Calculations on an isolated slab with 8 metal-atom layers built from bulk P42/nmc ZrO2 in the (100) orientation (reference cell for hkl: 3.6 × 3.6 × 5.2 Å, adsorbate loading per face: 1 NH3 per 37 Å²) with r²SCAN+rVV10 (remark: not checked against measurements; it may have no barrier to the lower form; sensitive to the arrangement of H; only metastable) yield a cation Bader charge averaged over cation layer 7 (layer 1 at the face with the higher vacuum level) of 2.69 e and a cation Bader charge averaged over cation layer 8 (layer 1 at the face with the higher vacuum level) of 2.62 e.